Computed values

Formula  Space group  System  Theory  Result
scandium copper gallium oxide ScCu₃Ga₂O₆  P-3m1, trigonal  -  PBEsol  C33 459.2 GPa; C44 26.37 GPa; Voigt-Reuss-Hill Poisson ratio ν_VRH 0.345; longitudinal sound velocity vl (polycrystalline) 6.368 km s⁻¹; polycrystalline transverse sound velocity 3.095 km s⁻¹; Debye temperature from elastic constants 459.3 K
BaV2PdO8  P-3  +1% biaxial strain in the (11-20) plane  DD-RSH-CAM  calculated bandgap energy 4.45 eV